Simulation summary

When the V_P⁰ defect in In4As3P [P-43m] (supercell size: 32 atoms) is calculated with HSE, the calculated widest gap near the Fermi level is 0.867 eV, the net spin moment of the cell is 1 μB and the largest spin moment on one atom is 0.024 μB.
When the Cl_O defect (next to 2 Ge and 1 Sn) in GeSnO4 [Cmmm] (1 out of 16) is calculated with GGA-PBEsol, the calculated widest gap near the Fermi level is 0.364 eV and the calculated gap between filled and empty levels is 0.000 eV.
When the Pb_Ga defect (site 1 of 4) in Ga4AlP4As [Cm] (1 out of 12) is calculated with LAK, the calculated widest gap near the Fermi level is 0.984 eV and the calculated gap between filled and empty levels is 0.000 eV.
We ran MS2 on the V_P⁰ defect (next to 4 Al) in GaAl4P5 [I-4] (supercell size: 30 atoms) and found that its calculated widest gap near the Fermi level is 1.023 eV and its calculated gap between filled and empty levels is 0.428 eV.